* Ta5NbW6 [Cm]: DFT-LDA electronic density of states near the Fermi level (within about 0.4 eV) 0.632 states/eV per atom, NbW–TaW mixing energy (Amm2 endmembers as reference) -4.262 meV per atom
* In$_4$PAs$_2$Sb [#65], neutral phosphorus interstitial (P$_{i}$), 32 atoms/cell: DFT (PBE) electronic density of states near the Fermi level (within about 0.4 eV) 0.395 states/eV per atom
* NbSi$_5$C$_6$ [#156], boron substitutional on carbon (BC) (site 4 of 6), 1 in every 24 substituted: DFT (PBEsol) electronic density of states near the Fermi level (within about 0.4 eV) 0.227 states/eV per atom
* TaWS$_4$ [#187], neutral tungsten antisite on the tantalum site (WTa), 24 atoms/cell: DFT-LDA electronic density of states near the Fermi level (within about 0.4 eV) 0.274 states/eV per atom
* NbW$_4$ [#139], neutral niobium antisite on the tungsten site (NbW) (next to 4 Nb and 4 W), 25 atoms/cell: rev-vdW-DF2 electronic density of states near the Fermi level (within about 0.4 eV) 0.439 states/eV per atom
* Si$_2$CGe [#156], neutral silicon antisite on the carbon site (SiC), 36 atoms/cell: DFT (PBE) electronic density of states near the Fermi level (within about 0.4 eV) 0.207 states/eV per atom
* Fe3CoPdNi [Amm2]: r2SCAN meta-GGA (remark: doubtful: it relaxed to a cell whose proportions differ from the given one's by over 8%) electronic density of states near the Fermi level (within about 0.4 eV) 0.754 states/eV per atom, spin polarisation in the vicinity of the Fermi level -65.80 %, largest on-site spin moment 3.162 Bohr magnetons
* Sr$_4$AlGa$_3$Ge$_4$ [#187]: PBEsol+D3(BJ) electronic density of states near the Fermi level (within about 0.4 eV) 0.411 states/eV per atom
* Fe3CoNi8 [Pmmm]: LAK electronic density of states near the Fermi level (within about 0.4 eV) 0.428 states/eV per atom, spin polarisation in the vicinity of the Fermi level -40.67 %, largest on-site spin moment 3.208 Bohr magnetons
* LiAgPdH$_2$ [#63]: DFT (PBE) (remark: doubtful: it relaxed to a cell whose proportions differ from the given one's by over 8%) electronic density of states near the Fermi level (within about 0.4 eV) 0.121 states/eV per atom, maximum phonon frequency at Γ (simulation cell) 1630 cm-1, Li$_2$PdH$_2$–Ag$_2$PdH$_2$ mixing energy (I4/mmm endmembers as reference) -13.20 meV per atom
* MgCu2 [Fd-3m], neutral Cu vacancy, 24-atom cell: vdW-DF2 electronic density of states near the Fermi level (within about 0.4 eV) 0.352 states/eV per atom
* TiGaO$_3$ [#161]: DFT (PBEsol) electronic density of states near the Fermi level (within about 0.4 eV) 0.524 states/eV per atom, spin polarisation in the vicinity of the Fermi level 89.89 %, largest on-site spin moment 0.653 Bohr magnetons
* Sn$_3$In [#221], neutral carbon interstitial (C$_{i}$), 32 atoms/cell: DFT (PBE) (remark: doubtful) electronic density of states near the Fermi level (within about 0.4 eV) 0.492 states/eV per atom
* Ti$_4$GeSi$_7$ [#5], aluminum substitutional on silicon (AlSi) (site 5 of 5), x_Al = 14.3%: DFT (PBEsol) electronic density of states near the Fermi level (within about 0.4 eV) 0.450 states/eV per atom
* AgCu$_3$As$_4$S$_4$ [#6], neutral sulfur vacancy defect (VS) (site 2 of 4), 24 atoms/cell: BLYP electronic density of states near the Fermi level (within about 0.4 eV) 0.063 states/eV per atom
* NbWS$_3$Se [#1], neutral niobium antisite on the tungsten site (NbW) (next to 3 S and 3 Se), 24 atoms/cell: vdW-DF-cx electronic density of states near the Fermi level (within about 0.4 eV) 0.516 states/eV per atom